With r2SCAN+U+rVV10, we obtain for Ni3(PO4)2·8H2O (space group C2/m) (at 300 K) a phonon frequency below which 50% of the heat is carried of 76 cm-1 and a phonon frequency below which 90% of the heat is carried of 155 cm-1.